Within r2SCAN+rVV10, iridium bromide (IrBr3) [No. 12] is found to have an rms vibrational amplitude of iridium along a single axis at T = 0 K of 0.031 Å and an rms vibrational amplitude of bromine along a single axis at T = 0 K of 0.044 Å.

Within r2SCAN+rVV10, C2H10CdCl4N2 [No. 14] (remark: without LO-TO splitting) is found to have a highest-frequency Γ mode without LO–TO splitting of 3211 1/cm.

4H-Mn2SrBaO6 was studied in r2SCAN+U, where its square root of the c-axis mean-square displacement (MSD) of Ba at 298 K equals 0.098 Å, its √⟨u_⊥c²⟩ of Ba at 298 K equals 0.067 Å, its square root of the c-axis mean-square displacement (MSD) of Sr at 298 K equals 0.080 Å, its √⟨u_⊥c²⟩ of Sr at 298 K equals 0.088 Å, its square root of the c-axis mean-square displacement (MSD) of Mn at 298 K equals 0.052 Å and its √⟨u_⊥c²⟩ of Mn at 298 K equals 0.057 Å.

Within r2SCAN+U, spherocobaltite (CoCO3) is found to have an rms vibrational amplitude of cobalt along a single axis at T = 0 K of 0.040 Å, an rms vibrational amplitude of carbon along a single axis at T = 0 K of 0.048 Å and an rms vibrational amplitude of oxygen along a single axis at T = 0 K of 0.055 Å.

lanthanum magnesium palladium oxide (La2MgPdO6) [No. 148] (T/K = 300) was studied in r²SCAN, where its lattice thermal conductivity along the a axis within a single 100 nm grain equals 1.5 W m-1 K-1, its lattice thermal conductivity along the b axis within a single 100 nm grain equals 1.5 W m-1 K-1 and its lattice thermal conductivity along the c axis within a single 100 nm grain equals 1.8 W m-1 K-1.

Within r2SCAN + SOC, YAuSn [P63mc] (remark: The undoped crystal's own electrons and holes change the coefficient by 10 μV/K or more up to 10²⁰ per cm³ at 300 K, up to 10²⁰ at 600 K and up to 10²⁰ at 900 K, and the second set's often at heavier doping and lower temperature too. Those values, of which some even have their sign reversed, hang on the overlap, and on giving electrons and holes the same relaxation time. r2SCAN can close a real gap. HSE06 gives these bands no gap) is found to have an intrinsic Seebeck coefficient at 300 K with DOS scattering of 99 uV/K, an intrinsic Seebeck coefficient at 600 K with DOS scattering of 93 uV/K and an intrinsic Seebeck coefficient at 900 K with DOS scattering of 66 uV/K.

barium tin sulfide (BaSn2S5) [No. 56] was studied in r2SCAN+rVV10, where its minimum tin–sulfur bond distance d_min equals 2.44 Å and its minimum barium–sulfur bond distance d_min equals 3.20 Å.

cadmium platinum oxide (CdPt3O6) [No. 65] was studied in r²SCAN, where its formation enthalpy equals -0.84 eV atom⁻¹.